According to r2SCAN, Ti2Sn3O10 [P42/mnm] has a V/N of 11.4 Å³/atom.
According to r2SCAN, Ba2Ta2O7 [Cmcm] has a mass density of 7.64 g/cc, a formation energy ΔE_cp relative to the most competing phases of 14 meV atom⁻¹ and an E_coh per atom of 6.89 eV per atom.
At the r2SCAN level, yttrium gold antimonide (Y₁₅Au₁₆Sb) [Fm-3m] shows a V/N of 23.0 Å³/atom.
At the r2SCAN level, interstitial Ne in Ni7PtSi8 [P-1] shows a relaxation volume of one Ne interstitial of 18.6 Å³ and a difference in total cell magnetic moment (with minus without one interstitial Ne atom) of 0.00 μ_B.
According to r²SCAN+rVV10, sodium magnesium tin telluride (Na₂MgSnTe₄) [I-42m] has a net magnetic moment μ of 0.00 μB per atom.
According to r2SCAN, the (061) surface plane of cobalt aluminum boride (Co₃Al₂B₂) [Cmmm] has an electron work function of 4.81 eV.
At the PBEsol level, intermetallic Ti₅Sn₄ [P6₃/mcm] shows a bulk modulus B_0 of 116 GPa.
At the r²SCAN+rVV10 level, Na4BaBi2 [R-3m] shows a mass density of 4.71 g/cc, a formation energy ΔE_cp relative to the most competing phases of 13 meV atom⁻¹ and an E_coh per atom of 2.38 eV per atom.
According to r²SCANh, rubidium bismuth selenide (Rb₃BiSe₃) [P2₁3] has a calculated E_g (direct) of 2.99 eV, a calculated band gap in the presence of spin-orbit coupling of 2.66 eV, a mass density of 4.37 g/cc and a formation energy ΔE_cp relative to the most competing phases of -74 meV atom⁻¹.
According to evGW0 from r²SCAN, calcite-type ZnCO₃ has a minimum direct band gap (evGW0) of 8.36 eV.
According to r2SCAN, Ruddlesden–Popper Ru₂Sr₃O₇ [I4/mmm] (remark: the magnetic order is undecided) has a maximum local moment m_max of 1.14 μ_B, a magnetisation μ_0M of 0.30 T, a magnitude of the spin polarisation P at the Fermi energy of 84 % and an energy by which FM order is favored over the best competing order of 0.0 meV per magnetic atom.
According to r2SCAN, SnCdCu₂TeS₃ [Cm] has a modulus of rigidity (G) of 24 GPa and an elastic modulus (E) of 63 GPa.
According to r2SCAN, the (0001) surface plane of titanium aluminum boride (Ti₂AlB₆) [P6/mmm] has a surface energy σ of 1.56 J/m^2.
At the r2SCAN level, Mg2Co3O8 [C2/m] shows a mass density of 4.69 g/cc, a formation energy ΔE_cp relative to the most competing phases of 25 meV atom⁻¹ and an E_coh per atom of 4.79 eV per atom.
At the HSE06 level, In3AlP4 [I-42m] shows a V/N of 24.2 Å³/atom.
According to r²SCAN+rVV10, copper indium gallium sulfide (Cu₂InGaS₄) [I-42m] has a net magnetic moment μ of 0.00 μB per atom.
At the r²SCAN+rVV10 level, strontium gallium oxide (Sr₃Ga₂O₆) [P2₁] (remark: or more) shows a maximum eigenvalue of the hole effective-mass tensor of 50 mₑ.
At the r2SCAN level, CuBe15O16 [Cm] shows a mass density of 3.32 g/cc, a formation energy ΔE_cp relative to the most competing phases of 55 meV atom⁻¹ and an E_coh per atom of 6.11 eV per atom.
At the r2SCAN level, nickel selenide (Ni₃Se₈) [R-3] shows a bulk modulus B_0 of 62 GPa.
At the a fit to the RPA's screening (on r²SCAN's bands) level, AgMgGaTe3 [Cm] shows a screening wave vector of 1.13 Å⁻¹.
At the PBE0 level, lutetium aluminum technetium oxide (Lu₁₇Al₆TcO₃₆) [P1] shows a mass density of 8.55 g/cc and a formation energy ΔE_cp relative to the most competing phases of 60 meV atom⁻¹.
At the r2SCAN level, titanium nickel phosphide (TiNi₄P₂) [P4₂/mnm] shows an elongation of the Wulff shape of 1, a flatness of the Wulff polyhedron of 1.06, a ⟨γ⟩_Wulff of 1.87 J/m^2, an energy of formation of a 5 nm nanocrystal of -0.554 eV per atom, a sphericity of the Wulff shape of 0.95 and an A({001})/A_total from the Wulff construction of 1.7 %.
At the the study of doping limits (r²SCAN, against HSE06's band edges) level, BaLa2ZnS5 [I4/mcm] shows an n-type pinning energy below the CBM of -0.064 eV and an E_F − E_V at the p-type doping limit of 0.42 eV.
At the HSE06 level, Sc2Si2O7 [P-1] shows a calculated E_g (direct) of 5.78 eV.